B3 AgCl, +1% [110] uniaxial strain by GGA-PBE (remark: doubtful) => static k value 7.5; vs experimental value: unstrained AgCl (Fm-3m): static permittivity 12.3 (at 2 MHz)
Al$_5$InP$_6$ in P31m by GGA-PBEsol => static k value 11.1
ScAsO$_4$ in I$\bar{4}$ by GGA-PBEsol => static k value 4.8
AlGaN$_2$ in P4/mmm, +1% [110] uniaxial strain by PBE+D3(BJ) => static k value 31.7
β-Si$_3$N$_4$ in P6$_3$/m, (10$\bar{1}$0) in-plane biaxial strain of -2.4%, no out-of-plane cell relaxation by GGA-PBEsol => static k value 8.2; vs experimental value: unstrained Si3N4 (P63/m): static permittivity 7.9 (ceramic, hot-pressed, at 10 GHz)
CsRbCl2 in P-3m1 by GGA-PBEsol => static k value 5.8
Cs$_3$AgO in P6$_3$/mmc by GGA-PBEsol => static k value 11.5
AlBN2 in P3m1, +2% biaxial strain in the (0001) plane by GGA-PBEsol => static k value 11.3
TiSiO$_4$ in Cmmm by GGA-PBEsol (remark: doubtful) => static k value 105.1; vs experimental value: Ti0.5Si0.5O2 (alloy): static permittivity 23 (sol-gel film calcined at 600 C, 0.5 kHz to 13 MHz, approximate)
Al2PAs in P3m1 by r²SCAN => static k value 9.9
CuPt-ordered GaAlAs2 in R3m, at 0.5 GPa by GGA-PBE (remark: doubtful) => static k value 14.2
LuNbO$_4$ in I4$_1$/amd by GGA-PBEsol => static k value 16.2; vs experimental value: LuNbO4 (C2/c): static permittivity 17.4 (ceramic, microwave frequency (GHz))
InGaAl₂N₄ in I4̄, tetragonal, ε_[100] = +1.2%, uniaxial by DFT-LDA => static k value 9.9
SeS$_2$ in C2, biaxial ε$_∥$ = -2%, (010) plane by PBE+D3(BJ) => static k value 9.9
cubic GaN, under 4.5 GPa pressure by DFT-LDA => static k value 9.8; vs experimental value: GaN (zincblende, F-43m) at ambient pressure: static permittivity 9.3
rock-salt NaBr in Fm$\bar{3}$m, +1% [001] uniaxial strain by GGA-PBE => static k value 7.1; vs experimental value: unstrained NaBr (NaCl type, Fm-3m): static permittivity 6.4 (infrared reflectivity oscillator fit)